Computed values

Q: What does HSE06 + SOC give for holes in tetragonal TlInSe$_2$?
A: The Seebeck coefficient S at T = 600 K and doping concentration 1e+18 cm⁻³ is 500 μV/K, the Seebeck coefficient S at T = 600 K and doping concentration 1e+19 cm⁻³ is 304 μV/K and the Seebeck coefficient S at T = 600 K and doping concentration 1e+20 cm⁻³ is 127 μV/K.

Q: What does HSE06 + SOC give for holes in T2-MgAl2C2 [P-3m1]?
A: The Seebeck coefficient S at T = 600 K and doping concentration 1e+18 cm⁻³ is 666 μV/K, the Seebeck coefficient S at T = 600 K and doping concentration 1e+19 cm⁻³ is 468 μV/K, the Seebeck coefficient S at T = 600 K and doping concentration 1e+20 cm⁻³ is 270 μV/K and the Seebeck coefficient S at T = 600 K and doping concentration 1e+21 cm⁻³ is 83 μV/K.

Q: What does r2SCAN + SOC give for conduction electrons in ordered W$_{0.5}$Mo$_{0.5}$Se$_2$ [No. 187] (remark: The undoped crystal's own electrons and holes change the coefficient by 10 μV/K or more up to 10¹⁸ per cm³ at 900 K, and the second set's often at heavier doping and lower temperature too. Those values hang on the gap, and on giving electrons and holes the same relaxation time. r2SCAN usually makes a gap too narrow. HSE06 gives these bands a gap of 1.30 eV)?
A: The Seebeck coefficient S at T = 600 K and doping concentration 1e+18 cm⁻³ is -685 μV/K, the Seebeck coefficient S at T = 600 K and doping concentration 1e+19 cm⁻³ is -488 μV/K, the Seebeck coefficient S at T = 600 K and doping concentration 1e+20 cm⁻³ is -295 μV/K and the Seebeck coefficient S at T = 600 K and doping concentration 1e+21 cm⁻³ is -123 μV/K.

Task: estimate the r2SCAN + SOC result for holes in BaMo$_2$O$_5$(SeO$_3$)$_2$ [No. 36] (remark: The holes are so heavy that they may hop rather than move in bands, which the calculation assumes).
Answer: Seebeck coefficient S at T = 600 K and doping concentration 1e+18 cm⁻³ 778 μV/K, Seebeck coefficient S at T = 600 K and doping concentration 1e+19 cm⁻³ 580 μV/K, Seebeck coefficient S at T = 600 K and doping concentration 1e+20 cm⁻³ 382 μV/K and Seebeck coefficient S at T = 600 K and doping concentration 1e+21 cm⁻³ 186 μV/K